Calculated properties

Compound  Space group  System  Theory  Remark  Result  measured
ordered V2Ge0.5Si0.5N(11-20)  P-6m2, No. 187  thickness t = 4.4 Å  DFT (r2SCAN)  -  surface energy γ 2.0 J/m^2  -
PtPd6Au2  C2/m  (100) surface, 4.2 Å film  MACE-MPA-0 (machine-learned potential)  -  surface energy γ 1.4 J/m^2  -
Au3Cu(11-20)  R-3m, No. 166  thickness t = 4.3 Å  DFT (r2SCAN)  -  E_vac − EF 5.1 eV  -
PdSnTe4  P21/c, No. 14  -  PET-MAD-S 1.6 (machine-learned potential)  -  θD from the mean sound velocity 131.5 K  -
SrMgH4  Cmc21, No. 36  -  sX-LDA  -  theoretical min. direct gap 3.734 eV  -
Ti2GaC MAX phase  P63/mmc  (10-10) surface, 7.9 Å film  DFT (r2SCAN)  doubtful  N(E) within ~0.2 eV of EF 0.603 states/eV per atom  -
PtIn5(100)  I4/mcm, No. 140  thickness t = 3.5 Å  HISS  -  theoretical bandgap 0.0 eV  -
Sr2SbBr  -  slab cut parallel to the (001) plane, approx. thickness: 10 Å, orientation: {100} (parent cubic basis), substitution: As for outermost Sb  hybrid DFT (HSE06)  -  electron affinity (EA) 2.1 eV  -
W3SnS7Se  P3m1, No. 156  -  hybrid DFT (HSE06)  -  N(E) within ~0.4 eV of EF 0.023 states/eV per atom  -
Sc2V3O8(100)  C2/m, No. 12  thickness t = 14.9 Å  DFT (PBEsol)  -  theoretical bandgap 0.0 eV  -
Sr4PtAg  P4/mmm, No. 123  neutral point defect Pt_i, periodic cell with 24 atoms  SG4  -  N(E) within ~0.4 eV of EF 0.574 states/eV per atom  -
TaNb2  I4/mmm  -  hybrid DFT (HSE06)  -  theoretical bandgap 0.0 eV  -
Y6BiO12  R-3, No. 148  point defect N_O (4-fold site), 8.33% N-doped  DFT (LDA)  -  N(E) within ~0.4 eV of EF 0.051 states/eV per atom  -
NbAuAl  P63/mmc, No. 194  -  DFT (PBEsol)  -  formation energy from the elements -0.3 eV atom⁻¹  -
VPd  P4/nmm, No. 129  -  DFT (LDA)  doubtful: it includes the strain energy of another functional's geometry  formation energy from the elements -0.2 eV atom⁻¹  -
Ru4RhPt3(110)  P4mm, No. 99  thickness t = 5.7 Å  DFT (r2SCAN)  -  surface energy γ 2.7 J/m^2  -
Ir3Si2(11-20)  P-3m1, No. 164  thickness t = 7.9 Å  DFT (PBEsol)  -  surface energy γ 2.5 J/m^2  -
La2Pt6Zn(0001)  P-3m1, No. 164  thickness t = 18.2 Å  hybrid DFT (HSE06)  doubtful: it includes the strain energy of another functional's geometry  surface energy γ 0.8 J/m^2  -
Ag3SiTe4  I-42m  (100) surface, 12.3 Å film  DFT (r2SCAN)  -  nearest-neighbor distance averaged over all atoms 2.643 Å; geometric slab thickness excluding atomic radii 12.10 Å; closest atom–atom distance 2.495 Å  -
BaPdAs  -  slab cut parallel to the (11-20) plane, approx. thickness 9 Å, Ni instead of the outermost Pd  hybrid DFT (HSE06)  -  E_vac − EF 3.1 eV  -
Ca5MnP4  Cm, No. 8  -  DFT (PBEsol)  not the ground state  θD from the mean sound velocity 385.9 K  -
ordered CuIn0.5Al0.5Te2(100)  I-4, No. 82  thickness t = 12.2 Å  hybrid DFT (HSE06)  -  nearest-neighbor distance averaged over all atoms 2.616 Å; geometric slab thickness excluding atomic radii 12.12 Å; closest atom–atom distance 2.523 Å  -
LaY3In2  -  (110) film, about 9 Å thick ({10-10} on the underlying hexagonal axes), with Pb for the outermost In  DFT (PBEsol)  -  E_vac − EF 3.5 eV  -
AuCu4(110)  I4/mmm, No. 139  thickness t = 5.8 Å  DFT (r2SCAN)  -  E_vac − EF 4.8 eV  -
Au4Hf2ZrSn4  I-42m, No. 121  neutral point defect Zr_Sn (site 1 of 2), periodic cell with 33 atoms  DFT (r2SCAN)  -  mean radial shift ⟨Δr⟩ of the defect's first neighbours (negative if inward) -0.096 Å; max. displacement of host atoms 0.137 Å  -
stannite copper zinc germanium sulfide  -  point defect Ti_Zn, substitution level 1/5  HISS  doubtful  theoretical largest eigenvalue gap in the neighborhood of the Fermi level 1.484 eV  undoped Cu2ZnGeS4 (stannite, I-42m): band gap 2.25 eV (300 K, direct)
Ba6PtSb2  P31m, No. 157  point defect As_Sb, substitution level 1/6  DFT (LDA)  -  N(E) within ~0.4 eV of EF 0.833 states/eV per atom  -
MoNiP  Pnma  (010) surface, 10.9 Å film  HSEsol  doubtful: it includes the strain energy of another functional's geometry  surface energy γ 2.3 J/m^2  -
Ti2TaP  Cmcm, No. 63  -  DFT (r2SCAN)  -  cell volume per atom 15 Å³ per atom  -
TaZn2  P63/mmc, No. 194  point defect Li_Zn (6-fold site), substitution level 1/24  hybrid DFT (HSE06)  -  ΔE_sub 0.9 eV  -
FeCo2Ga  Fm-3m  Rh substituting for Fe, 1 in 8  PBEsol+DMFT  -  maximum PM-phase persistent d-shell moment 2.613 μ_B; maximum equal-time d-shell moment 2.815 μ_B  -
Ba2Sr6Au  Fm-3m, No. 225  neutral point defect Ba_i, periodic cell with 36 atoms  HSE12s  -  N(E) within ~0.4 eV of EF 1.064 states/eV per atom  -